First-principles data

amorphous HfO2 with 6.7 OH/nm², reaction Mo(cht)(CO)3 → Mo(cht)(CO)2* + CO (Mo(cht)(CO)3 = tricarbonyl(cycloheptatriene)molybdenum), 1.19 nm² supercell
functional: r²SCAN+rVV10
remark: one patch of a glass that a learned potential made
length of the new Mo-O bond in the product: 2.24 Å

bare TiN(100), reaction [C6H6N]* + WCl5 → Cl* + [C6H6N]WCl4 at a full inhibitor layer of aniline (bound by aniline → C6H6N* + ½ H2; 4.5 per nm²), 1.78 nm² cell, gas at 10 Pa
functional: transition-state theory on r²SCAN+rVV10
remark: not checked against measurements; from a constrained structure, not a true saddle; its electronic state is in doubt; the adsorbed precursor is ionized, so this holds only at about one per cell; the top may be a constrained point on the way into the layer; with estimated vibrations
Arrhenius activation energy of the reaction from the adsorbed state (400 °C): 1.69 eV
log10 of the prefactor of the reaction from the adsorbed state in s⁻¹ (400 °C): 11.0
log10 of the rate constant of the reaction from the adsorbed state in s⁻¹ (400 °C): -1.7